Relaxed structures from a DFT study of Cr on Si's site at the Si core of the 90° Shockley partial in SiC (F-43m)

They can include metastable forms and reference structures, such as a clean host or a free molecule. Learned potentials proposed many of the starting structures, and made any amorphous part.

The defect in the dipole's cell (C288CrSi287, net moment 2 μB), relaxed in r2SCAN:
576
Lattice="15.0888 -15.1411 0.0158 16.9147 15.1411 -0.0209 0 0 12.3218" pbc="T T T"
Si 17.457 -12.284 0.012
C 12.054 -10.414 0.01
Si 13.836 -9.778 0.009
C 8.443 -7.881 0.016
C 13.823 -7.883 0.006
Si 15.608 -7.254 0.006
C 15.645 -5.363 0.005
C 20.927 -5.381 0.006
Si 22.7 -4.787 0.023
Si 6.601 -4.695 0.01
Si 17.432 -4.733 0.003
C 22.753 -2.901 0.024
C 27.846 -2.916 0.008
C 6.525 -2.803 0.005
C 17.539 -2.844 0.001
Si 2.875 -2.194 0.011
Si 14.034 -2.197 0.002
C 2.617 -0.306 0.032
C 14.294 -0.313 0.003
Si 0.811 0.322 0.004
Si 6.048 0.353 0.016
C 16.279 2.212 -0.002
C 27.267 2.158 0.005
Si 18.081 2.843 -0.005
Si 29.043 2.83 -0.006
Si 12.827 2.899 0
C 18.154 4.734 0.001
C 23.549 4.683 0.029
C 12.868 4.765 0.006
Si 25.352 5.332 0.004
Si 14.63 5.378 0.003
Si 19.95 5.355 0.005
C 9.344 7.245 -0.002
C 14.637 7.256 0.006
C 19.967 7.254 0.002
Si 11.106 7.853 0.02
Si 16.401 7.888 0
Si 21.756 7.888 0.007
C 11.083 9.716 0.048
C 16.364 9.775 -0.004
C 21.731 9.79 -0.004
Si 12.828 10.356 0.006
Si 18.128 10.41 -0.007
C 18.031 12.299 -0.015
Si 14.471 12.908 -0.017
Si 10.915 0.501 0.134
Si 23.544 2.757 0.065
Si 24.523 -2.324 0.171
C 25.057 -0.5 0.606
Si 8.817 0.497 1.167
C 26.591 -0.493 1.316
C 9.411 -2.733 1.447
C 13.051 -12.935 1.546
C 14.737 -10.406 1.549
C 20.025 -10.363 1.536
Si 16.505 -9.771 1.548
C 11.13 -7.886 1.546
C 16.491 -7.884 1.546
C 21.772 -7.876 1.544
Si 12.93 -7.253 1.547
Si 18.261 -7.25 1.544
C 12.967 -5.352 1.547
C 18.292 -5.368 1.544
C 7.55 -5.297 1.547
Si 20.067 -4.753 1.546
Si 9.368 -4.662 1.507
Si 14.772 -4.729 1.546
C 20.15 -2.868 1.54
C 14.88 -2.836 1.547
Si 11.338 -2.151 1.526
Si 16.697 -2.203 1.539
C 22.172 -0.382 1.489
C 16.937 -0.317 1.526
Si 18.762 0.312 1.498
Si 30.173 0.312 1.511
C 3.252 2.23 1.539
C 13.65 2.22 1.541
C 18.962 2.2 1.528
C 8.469 2.296 1.523
Si 20.796 2.805 1.533
Si 4.974 2.911 1.53
Si 10.208 2.948 1.529
Si 15.427 2.851 1.541
C 15.496 4.737 1.543
C 20.847 4.71 1.543
C 26.244 4.667 1.539
C 10.222 4.796 1.542
Si 6.691 5.406 1.517
Si 11.992 5.382 1.547
Si 17.276 5.369 1.541
C 17.291 7.26 1.541
C 22.668 7.253 1.549
Si 13.749 7.873 1.548
Si 19.071 7.892 1.54
C 13.714 9.75 1.549
C 19.041 9.788 1.536
Si 15.463 10.396 1.537
Si 20.821 10.431 1.535
C 15.371 12.281 1.524
Si 17.109 12.931 1.523
C 16.887 14.822 1.518
Si 14.813 -12.295 1.55
Si 11.131 -9.803 1.552
Si 23.545 -7.294 1.551
Si 7.545 -7.23 1.558
C 23.542 -5.445 1.56
Si 25.292 -4.838 1.626
C 3.825 -2.813 1.555
Si 21.925 -2.272 1.554
Si 26.965 -2.329 1.555
Si 5.611 -2.146 1.569
C 5.338 -0.259 1.616
C 11.755 -0.298 1.587
Si 3.481 0.345 1.564
Si 13.5 0.329 1.558
Si 26.269 2.728 1.552
Si 22.654 5.329 1.567
C 11.99 7.244 1.557
C 25.263 -2.995 1.715
C 24.384 2.108 1.656
Si 23.92 0.232 1.869
C 9.094 -0.284 2.896
Si 8.602 -2.108 3.022
C 29.278 -0.336 3.011
Si 21.341 0.269 3.019
Si 27.401 0.265 2.964
Si 7.571 2.952 3.029
C 7.577 4.805 3.049
C 15.711 -12.926 3.091
Si 17.458 -12.285 3.097
C 12.05 -10.422 3.088
C 17.392 -10.401 3.089
Si 13.833 -9.782 3.087
Si 19.145 -9.757 3.085
C 8.442 -7.883 3.096
C 13.823 -7.887 3.086
C 19.13 -7.885 3.085
Si 15.607 -7.256 3.085
Si 20.893 -7.27 3.084
Si 10.237 -7.231 3.083
C 15.646 -5.365 3.084
C 20.902 -5.413 3.087
C 10.258 -5.303 3.07
Si 22.669 -4.846 3.093
Si 12.081 -4.704 3.086
Si 17.432 -4.734 3.083
Si 6.653 -4.638 3.093
C 22.676 -3.019 3.09
C 27.848 -2.903 3.102
C 12.165 -2.805 3.095
C 17.536 -2.847 3.08
C 6.647 -2.671 3.092
Si 2.866 -2.197 3.088
Si 14.025 -2.191 3.09
Si 19.326 -2.223 3.077
C 2.623 -0.307 3.087
C 14.297 -0.307 3.11
C 19.547 -0.334 3.056
Si 0.822 0.323 3.071
Si 10.866 0.347 3.091
Si 16.105 0.324 3.085
C 11.023 2.237 3.065
C 16.287 2.212 3.078
C 21.659 2.157 3.096
C 27.243 2.164 3.065
C 5.817 2.352 3.075
Si 18.088 2.842 3.073
Si 29.032 2.819 3.06
Si 12.795 2.855 3.078
C 12.849 4.736 3.085
C 18.16 4.736 3.078
C 23.546 4.682 3.128
Si 25.352 5.328 3.086
Si 9.342 5.399 3.076
Si 14.62 5.363 3.083
Si 19.957 5.359 3.082
C 14.63 7.245 3.086
C 9.338 7.252 3.083
C 19.977 7.265 3.08
Si 11.107 7.847 3.103
Si 16.397 7.883 3.081
Si 21.772 7.906 3.085
C 11.091 9.699 3.13
C 16.36 9.771 3.077
C 21.763 9.829 3.075
Si 12.827 10.358 3.095
Si 18.124 10.407 3.074
C 18.025 12.296 3.064
Si 14.465 12.917 3.056
Si 6.014 0.502 3.216
Si 23.533 2.758 3.185
Si 24.357 -2.348 3.268
C 23.845 -0.514 3.732
Si 8.107 0.511 4.249
C 22.305 -0.502 4.405
C 26.733 -0.381 4.548
C 13.036 -12.939 4.623
Si 14.805 -12.3 4.629
C 14.732 -10.409 4.629
C 20.027 -10.362 4.632
Si 11.149 -9.781 4.629
Si 16.501 -9.773 4.629
C 11.14 -7.874 4.622
C 16.487 -7.886 4.627
C 21.776 -7.878 4.623
Si 18.257 -7.253 4.624
Si 23.546 -7.283 4.639
Si 7.544 -7.232 4.637
Si 12.935 -7.248 4.624
C 12.972 -5.352 4.621
C 18.286 -5.374 4.625
C 23.544 -5.429 4.645
C 7.55 -5.302 4.632
Si 20.06 -4.765 4.624
Si 9.366 -4.665 4.622
Si 14.776 -4.729 4.623
C 20.136 -2.891 4.621
C 3.807 -2.832 4.623
C 14.886 -2.84 4.623
C 9.404 -2.738 4.619
Si 21.907 -2.328 4.612
Si 26.959 -2.273 4.632
Si 11.296 -2.155 4.65
Si 16.699 -2.204 4.621
Si 5.575 -2.145 4.628
C 16.94 -0.318 4.62
Si 3.417 0.335 4.646
Si 13.438 0.34 4.647
Si 18.743 0.316 4.603
Si 30.152 0.309 4.571
C 3.249 2.229 4.624
C 13.64 2.221 4.622
C 18.95 2.206 4.617
C 8.438 2.32 4.557
Si 15.426 2.847 4.618
Si 20.776 2.82 4.621
Si 26.339 2.807 4.637
Si 4.973 2.91 4.624
Si 10.195 2.901 4.6
C 15.494 4.735 4.622
C 20.84 4.721 4.627
C 26.279 4.711 4.622
C 10.215 4.767 4.61
Si 22.648 5.341 4.649
Si 6.696 5.403 4.598
Si 11.984 5.37 4.627
Si 17.276 5.365 4.62
C 11.987 7.235 4.639
C 17.29 7.256 4.62
C 22.665 7.259 4.63
Si 13.747 7.867 4.627
Si 19.07 7.887 4.62
C 13.716 9.741 4.628
C 19.037 9.78 4.614
Si 15.462 10.396 4.616
Si 20.815 10.422 4.614
C 15.369 12.286 4.602
Si 17.109 12.932 4.602
C 16.888 14.824 4.584
Si 25.301 -4.827 4.684
C 25.278 -2.975 4.74
C 5.162 -0.283 4.681
C 11.578 -0.27 4.693
C 24.557 2.142 4.741
Si 24.988 0.259 4.954
C 7.824 -0.287 5.957
Si 21.514 0.26 6.049
C 10.273 -5.331 6.149
Si 8.319 -2.141 6.091
C 19.635 -0.337 6.103
C 29.36 -0.339 6.126
Si 27.567 0.263 6.082
C 21.691 2.158 6.138
C 5.872 2.256 6.145
Si 7.586 2.934 6.101
C 7.577 4.791 6.129
Si 9.343 5.386 6.149
C 18.03 12.298 6.146
Si 14.47 12.907 6.143
C 15.706 -12.926 6.171
Si 17.454 -12.284 6.173
C 12.053 -10.415 6.171
C 17.392 -10.397 6.169
Si 13.835 -9.778 6.17
Si 19.145 -9.741 6.164
C 8.443 -7.882 6.177
C 13.823 -7.883 6.167
C 19.135 -7.868 6.164
Si 15.607 -7.253 6.167
Si 20.905 -7.253 6.163
Si 10.242 -7.242 6.164
C 15.644 -5.362 6.166
C 20.927 -5.38 6.168
Si 22.7 -4.787 6.184
Si 6.601 -4.696 6.171
Si 12.091 -4.716 6.161
Si 17.432 -4.733 6.164
C 22.753 -2.901 6.185
C 27.845 -2.917 6.168
C 6.524 -2.805 6.166
C 12.196 -2.824 6.16
C 17.539 -2.844 6.162
Si 2.873 -2.196 6.172
Si 14.034 -2.197 6.163
Si 19.337 -2.219 6.153
C 2.613 -0.308 6.192
C 14.296 -0.314 6.163
Si 0.809 0.322 6.165
Si 16.095 0.323 6.152
Si 6.05 0.36 6.176
C 16.281 2.212 6.159
C 27.267 2.158 6.166
C 11.074 2.345 6.153
Si 18.082 2.843 6.155
Si 23.544 2.757 6.226
Si 29.042 2.83 6.155
Si 12.827 2.898 6.161
C 18.154 4.734 6.162
C 23.549 4.683 6.189
C 12.868 4.764 6.167
Si 25.352 5.331 6.165
Si 14.63 5.378 6.164
Si 19.951 5.355 6.166
C 9.339 7.241 6.159
C 14.636 7.255 6.167
C 19.967 7.254 6.163
Si 11.104 7.851 6.181
Si 16.401 7.888 6.161
Si 21.756 7.888 6.167
C 11.081 9.714 6.208
C 16.363 9.775 6.157
C 21.731 9.789 6.157
Si 12.827 10.354 6.167
Si 18.127 10.409 6.154
Si 24.523 -2.324 6.332
Si 10.916 0.5 6.296
C 25.056 -0.5 6.767
Si 8.815 0.501 7.319
C 26.59 -0.494 7.477
C 9.412 -2.739 7.604
C 8.45 2.316 7.615
C 13.05 -12.935 7.707
Si 14.811 -12.295 7.711
C 14.736 -10.405 7.709
C 20.029 -10.367 7.692
Si 11.131 -9.804 7.713
Si 16.504 -9.77 7.708
C 11.13 -7.887 7.707
C 16.49 -7.883 7.706
C 21.774 -7.881 7.699
Si 12.93 -7.253 7.709
Si 23.546 -7.294 7.712
Si 7.545 -7.231 7.719
Si 18.26 -7.249 7.705
C 12.967 -5.352 7.708
C 18.292 -5.367 7.704
C 23.542 -5.446 7.72
C 7.55 -5.299 7.707
Si 20.066 -4.752 7.706
Si 9.368 -4.665 7.666
Si 14.772 -4.729 7.707
C 20.15 -2.868 7.701
C 3.824 -2.813 7.716
C 14.88 -2.836 7.708
Si 21.925 -2.272 7.715
Si 26.965 -2.33 7.716
Si 11.339 -2.153 7.685
Si 16.697 -2.203 7.7
Si 5.609 -2.145 7.727
C 22.172 -0.381 7.65
C 11.759 -0.3 7.747
C 16.937 -0.317 7.687
Si 3.478 0.343 7.723
Si 13.502 0.328 7.718
Si 18.762 0.312 7.66
Si 30.173 0.312 7.672
C 3.257 2.229 7.694
C 13.652 2.219 7.7
C 18.962 2.2 7.69
Si 26.268 2.727 7.713
Si 20.796 2.805 7.695
Si 4.979 2.904 7.675
Si 10.201 2.945 7.684
Si 15.428 2.85 7.701
C 15.497 4.737 7.703
C 20.847 4.71 7.704
C 26.243 4.667 7.7
C 10.219 4.794 7.7
Si 22.654 5.329 7.728
Si 6.695 5.403 7.668
Si 11.989 5.38 7.706
Si 17.276 5.369 7.702
C 11.989 7.243 7.718
C 17.291 7.26 7.702
C 22.667 7.253 7.71
Si 13.747 7.873 7.708
Si 19.071 7.891 7.701
C 13.714 9.749 7.71
C 19.041 9.787 7.697
Si 15.462 10.395 7.697
Si 20.821 10.431 7.696
C 15.37 12.28 7.685
Si 17.109 12.93 7.684
C 16.886 14.821 7.68
Si 25.291 -4.839 7.787
C 5.333 -0.258 7.771
C 24.384 2.108 7.818
C 25.263 -2.995 7.876
Si 23.92 0.232 8.03
C 9.097 -0.291 9.04
Si 27.401 0.265 9.125
C 15.712 -12.926 9.249
C 12.05 -10.422 9.25
C 17.392 -10.401 9.247
Si 13.833 -9.782 9.249
Si 19.146 -9.758 9.24
C 13.823 -7.887 9.247
C 19.13 -7.886 9.243
Si 15.607 -7.255 9.246
Si 20.894 -7.271 9.24
Si 10.237 -7.231 9.244
C 15.646 -5.365 9.245
C 20.903 -5.414 9.245
C 10.258 -5.304 9.231
Si 12.081 -4.704 9.247
Si 17.432 -4.734 9.244
C 17.536 -2.847 9.241
Si 2.867 -2.198 9.249
Si 19.326 -2.223 9.238
Si 8.603 -2.112 9.176
C 2.623 -0.307 9.248
C 19.547 -0.334 9.218
C 29.278 -0.336 9.172
Si 0.822 0.323 9.231
Si 10.865 0.345 9.248
Si 16.105 0.324 9.246
Si 21.341 0.269 9.18
C 11.024 2.236 9.216
C 16.287 2.212 9.239
C 27.243 2.163 9.226
C 5.821 2.35 9.225
Si 18.088 2.842 9.234
Si 29.032 2.819 9.222
Si 7.577 2.945 9.159
Si 12.795 2.855 9.235
C 12.848 4.735 9.244
C 18.16 4.736 9.239
C 7.578 4.8 9.2
Si 25.352 5.328 9.247
Si 9.341 5.397 9.235
Si 14.62 5.363 9.243
Si 19.957 5.359 9.243
C 14.629 7.245 9.246
C 9.338 7.251 9.244
C 19.977 7.265 9.241
Si 16.396 7.883 9.242
Si 21.772 7.905 9.246
C 16.36 9.77 9.238
C 21.762 9.829 9.236
Si 18.124 10.407 9.234
C 18.025 12.296 9.225
Si 14.465 12.916 9.217
Si 17.46 -12.285 9.251
C 8.442 -7.884 9.257
Si 22.669 -4.846 9.253
Si 6.652 -4.638 9.253
C 22.676 -3.019 9.251
C 27.848 -2.903 9.263
C 12.165 -2.806 9.256
C 6.647 -2.672 9.25
Si 14.025 -2.19 9.251
C 14.298 -0.307 9.272
C 21.659 2.157 9.258
Si 23.533 2.758 9.347
C 23.546 4.682 9.29
Si 11.107 7.846 9.264
C 11.091 9.699 9.291
Si 12.827 10.358 9.256
Si 24.357 -2.348 9.429
Si 6.012 0.498 9.371
C 23.845 -0.514 9.893
Si 8.109 0.495 10.391
C 22.305 -0.502 10.566
C 8.471 2.287 10.642
C 26.733 -0.38 10.709
Si 30.153 0.309 10.731
Si 6.695 5.4 10.75
C 16.889 14.825 10.745
C 13.037 -12.938 10.783
Si 14.807 -12.3 10.789
C 14.733 -10.409 10.79
C 20.025 -10.36 10.789
Si 11.149 -9.781 10.79
Si 16.503 -9.774 10.788
C 11.14 -7.873 10.784
C 16.488 -7.887 10.787
C 21.776 -7.876 10.779
Si 18.258 -7.254 10.784
Si 23.546 -7.284 10.799
Si 7.544 -7.232 10.797
Si 12.935 -7.248 10.786
C 12.972 -5.352 10.782
C 18.287 -5.375 10.785
C 23.544 -5.429 10.806
C 7.55 -5.301 10.793
Si 20.061 -4.766 10.784
Si 25.301 -4.827 10.845
Si 9.365 -4.665 10.783
Si 14.775 -4.729 10.785
C 20.136 -2.892 10.782
C 3.807 -2.832 10.784
C 14.886 -2.84 10.784
C 9.404 -2.737 10.778
Si 21.907 -2.329 10.773
Si 26.96 -2.273 10.793
Si 11.296 -2.154 10.81
Si 16.699 -2.204 10.782
Si 5.576 -2.147 10.787
C 5.165 -0.285 10.839
C 16.94 -0.318 10.782
Si 3.42 0.337 10.806
Si 13.437 0.34 10.807
Si 18.743 0.315 10.764
C 3.249 2.231 10.779
C 13.638 2.222 10.782
C 18.95 2.205 10.778
Si 15.424 2.847 10.778
Si 20.776 2.82 10.782
Si 26.339 2.807 10.798
Si 4.975 2.916 10.772
Si 10.203 2.902 10.758
C 15.494 4.735 10.783
C 20.84 4.721 10.788
C 26.279 4.712 10.783
C 10.217 4.767 10.77
Si 22.647 5.341 10.81
Si 11.985 5.371 10.787
Si 17.275 5.365 10.78
C 11.988 7.236 10.8
C 17.29 7.256 10.781
C 22.664 7.259 10.791
Si 13.748 7.867 10.788
Si 19.07 7.887 10.781
C 13.717 9.742 10.789
C 19.037 9.78 10.774
Si 15.462 10.396 10.777
Si 20.815 10.422 10.774
C 15.37 12.286 10.763
Si 17.11 12.932 10.763
C 25.278 -2.975 10.901
C 11.576 -0.269 10.853
C 24.557 2.142 10.902
Si 24.988 0.259 11.115
C 7.829 -0.283 12.116
Si 21.514 0.26 12.21
Si 27.567 0.264 12.243
C 15.708 -12.926 12.331
C 17.394 -10.397 12.33
Si 19.146 -9.742 12.325
C 19.137 -7.869 12.325
Si 20.906 -7.254 12.324
Si 10.241 -7.24 12.325
C 10.272 -5.328 12.311
Si 12.091 -4.715 12.322
C 12.195 -2.823 12.321
Si 19.337 -2.22 12.314
Si 8.322 -2.141 12.252
C 19.635 -0.337 12.264
C 29.361 -0.339 12.287
Si 16.093 0.324 12.313
C 5.818 2.234 12.312
C 21.691 2.158 12.299
C 11.073 2.346 12.316
Cr 7.597 2.912 12.255
C 7.574 4.838 12.295
Si 9.35 5.387 12.311
